DFT results

Q: What does r2SCAN+rVV10 give for the reaction [C5H7O2]* + WCl5 → Cl* + [C5H7O2]WCl4 at a full inhibitor layer of acetylacetone (enol) (bound by Hacac + NH2* → C5H7O2* + NH3; 3.4 per nm²), less one molecule per cell, on amorphous Si3N4 with 4.3 NH2 and 4.3 NH per nm² (1.16 nm² cell) (remark: one patch of a glass that a learned potential made; the slab has a lower form)?
A: The reacting W-O distance at the transition state is 2.09 Å, the reacting Cl-Si distance at the transition state is 2.93 Å, the reacting W-Cl distance at the transition state is 2.39 Å and the reacting O-Si distance at the transition state is 2.15 Å.

Task: estimate the r2SCAN+rVV10 result for the reaction WF6 → WF5* + F* at a full inhibitor layer of (dimethylamino)trimethylsilane (bound by SiMe3(NMe2) + H* → SiC3H9* + C2H7N; 2.8 per nm²), less one molecule per cell, on amorphous SiO₂ with 4.1 OH per 100 Å² of surface (A = 1.45 nm² per cell) (remark: an unconfirmed saddle; one patch of a glass that a learned potential made; the slab has a lower form).
Answer: reacting W-O distance at the transition state 1.93 Å, reacting F-Si distance at the transition state 1.66 Å, reacting W-F distance at the transition state 2.30 Å and reacting O-Si distance at the transition state 2.27 Å